{"formula": "WPt3In2", "sg": "P4/mmm", "xc": "DFT (PBEsol)", "volume [Å³/atom]": 16.6}
{"formula": "orthorhombic MoGeSi", "sg": "F222", "xc": "SevenNet-l3i5 (machine-learned potential)", "formation energy [eV/atom]": -0.27}